{"formula": "Ge2Bi2Te5", "sg": "#160", "case": "(0001) in-plane biaxial strain of +1%", "xc": "rev-vdW-DF2", "strain energy per atom [meV atom⁻¹]": 1.307, "half-trace of the in-plane stress tensor (compression negative) [GPa]": 0.683}
{"formula": "HfZrO4", "sg": "#59", "case": "+3% strain along [010], no Poisson relaxation", "xc": "PET-OMAD-S (machine-learned potential)", "strain energy per atom [meV atom⁻¹]": 10.85, "uniaxial stress (tension positive) [GPa]": 10.33}
{"formula": "O3-NaScO2", "sg": "#166", "case": "ε_biax = +4.5% in the (0001) plane, all other strains zero", "xc": "PET-OMat-S (machine-learned potential)", "strain energy per atom [meV atom⁻¹]": 44.75, "half-trace of the in-plane stress tensor (compression negative) [GPa]": 12.06}
{"formula": "PtNi3Si4", "sg": "#146", "case": "(0001) in-plane biaxial strain of -3%", "xc": "PET-OMAD-S (machine-learned potential)", "strain energy per atom [meV atom⁻¹]": 10.69, "half-trace of the in-plane stress tensor (compression negative) [GPa]": -4.563}
{"formula": "CoNi3Si8", "sg": "#221", "case": "ε_biax = +1% in the (001) plane, all other strains zero", "xc": "r2SCAN meta-GGA", "strain energy per atom [meV atom⁻¹]": 2.850, "half-trace of the in-plane stress tensor (compression negative) [GPa]": 3.719}
{"formula": "InAlAsBi", "sg": "#25", "case": "ε_biax = -3% in the (100) plane, all other strains zero", "xc": "DFT (PBEsol)", "strain energy per atom [meV atom⁻¹]": 21.09, "half-trace of the in-plane stress tensor (compression negative) [GPa]": -3.994}
{"formula": "WTi3O8", "sg": "#10", "case": "+0.75% shear deformation between [010] and [001]", "xc": "vdW-DF-cx", "strain energy per atom [meV atom⁻¹]": 0.203, "shear stress τ [GPa]": 0.816}
{"formula": "Y2Ni2BiSb", "sg": "#160", "case": "(0001) in-plane biaxial strain of -3%", "xc": "PET-OMat-S (machine-learned potential)", "strain energy per atom [meV atom⁻¹]": 21.43, "half-trace of the in-plane stress tensor (compression negative) [GPa]": -5.231}